First-principles data

At the hybrid DFT (HSE06) level, CaPtPb₂O₆ [Cmmm] (ε_[100] = +3%, uniaxial) (remark: doubtful: the average over energy may be far from the value at the Fermi level itself, and can even change the other way) shows a DOS near E_F (about ±0.2 eV) of 0.071 states/eV per atom.
According to LDA (VWN), YRuPdSi₂ [I4̄m2] has a DOS near E_F (about ±0.2 eV) of 0.475 states/eV per atom.
At the HISS level, La₄O [Pm3̄m] (-1.6% biaxial strain parallel to (110)) shows a DOS near E_F (about ±0.2 eV) of 0.966 states/eV per atom, a strain-induced change in total energy of 3.743 meV per atom and an average in-plane stress (σ_xx + σ_yy)/2 (tensile > 0) of -1.411 GPa.
According to DFT (r2SCAN), TiZrMoIr [F4̄3m] has a DOS near E_F (about ±0.2 eV) of 0.802 states/eV per atom, an avg. Fermi velocity v_F of 3.780 10⁵ m/s, a ħω_p (directional average) of 5.027 eV and an orientation-averaged ρλ product of 8.841 10⁻¹⁶ Ω m².
At the DFT (PBEsol) level, TiMo₂ [Cmmm] shows a DOS near E_F (about ±0.2 eV) of 1.072 states/eV per atom, a modulus of rigidity (Hill average) of 52.64 GPa, a VRH Young's modulus of 145.9 GPa, a ħω_p (directional average) of 6.604 eV, an orientation-averaged ρλ product of 6.349 10⁻¹⁶ Ω m² and a VRH Poisson's ratio of 0.386.
According to HISS+SOC, W₃TiC₄ [Pmm2] has a DOS near E_F (about ±0.2 eV) of 0.290 states/eV per atom.
According to hybrid DFT (HSE06), trinickel silicide [P6₃/mmc] has a DOS near E_F (about ±0.2 eV) of 0.327 states/eV per atom.
At the DFT (PBEsol) level, Ta₅Pt [C2/m] (+1.5% equibiaxial strain in (100), other strain components zero) shows a DOS near E_F (about ±0.2 eV) of 0.684 states/eV per atom, a strain-induced change in total energy of 11.88 meV per atom and an average in-plane stress (σ_xx + σ_yy)/2 (tensile > 0) of 7.073 GPa.
At the DFT (r2SCAN) level, YIn₂S₃ [P3̄m1] (with the lattice vectors of YSc₂S₃) shows a DOS near E_F (about ±0.2 eV) of 0.495 states/eV per atom.
At the DFT (r2SCAN) level, Au3InBi2 [I4/mmm] (remark: doubtful) shows a DOS near E_F (about ±0.2 eV) of 0.462 states/eV per atom.
At the vdW-DF-cx level, ZrTi₂Si₂ [P4/mbm] shows a DOS near E_F (about ±0.2 eV) of 0.771 states/eV per atom.
At the hybrid DFT (HSE06) level, CaCu5-type SrPt₅ (+2.4% biaxial strain parallel to (101̄0)) shows a DOS near E_F (about ±0.2 eV) of 0.484 states/eV per atom, a strain-induced change in total energy of 19.51 meV per atom and an average in-plane stress (σ_xx + σ_yy)/2 (tensile > 0) of 6.811 GPa.